According to r²SCAN, the In/ZnTe (001) interface has an interface energy of 0.126 J/m².
At the r²SCAN level, the NiSi₂/InAs (100) interface shows an interface energy of 0.989 J/m².
According to r²SCAN, Ta on GaP(001) has an interface energy of -0.668 J/m².
At the r²SCAN level, the Tl/ZnTe (001) interface shows an interface energy of 0.184 J/m².
According to r²SCAN, the Be/InGaAs₂ (110) interface has an interface energy of 1.65 J/m².
At the r²SCAN level, the AuGa₂/GaSb (110) interface shows an interface energy of 0.567 J/m².
At the r²SCAN level, Gd on Si(110) shows an interface energy of -2.38 J/m².
At the r²SCAN level, the Ca/ZnTe (001) interface shows an interface energy of -3.66 J/m².
At the r²SCAN level, the Gd/ZnTe (001) interface shows an interface energy of -2.41 J/m².
According to r²SCAN, the Ag/BAs (110) interface has an interface energy of 1.44 J/m².
At the r²SCAN level, In on GaP(001) shows an interface energy of 0.341 J/m².
At the r²SCAN level, Nb on GaAs(001) shows an interface energy of 0.260 J/m².
At the r²SCAN level, the Y/CdZnTe₂ (110) interface shows an interface energy of -1.81 J/m².
At the r²SCAN level, the NiGe/Ge (111) interface shows an interface energy of 1.05 J/m².
According to r²SCAN, IrGe on GaAs(110) has an interface energy of 0.892 J/m².
According to r²SCAN, the C₄₉-TiSi₂/CdSe (0001) interface has an interface energy of -0.00634 J/m².
According to r²SCAN, the GdSi/AlAs (001) interface has an interface energy of 0.0807 J/m².
According to r²SCAN, TiGe2 on InAlAs2(110) has an interface energy of 0.888 J/m².
At the r²SCAN level, the Y₃Si₅/GaSb (100) interface shows an interface energy of 0.362 J/m².
At the r²SCAN level, the NbSi₂/InGaP₂ (110) interface shows an interface energy of 1.29 J/m².
At the r²SCAN level, the TiSi/BAs (001) interface shows an interface energy of 1.32 J/m².
According to r²SCAN, the YSb/InAlAs₂ (110) interface has an interface energy of -0.364 J/m².
According to r²SCAN, the TiN/Cd₂SeTe (001) interface has an interface energy of 1.25 J/m².
According to r²SCAN, the YSi/Si (110) interface, with segregated Pd has an interface energy of 0.539 J/m².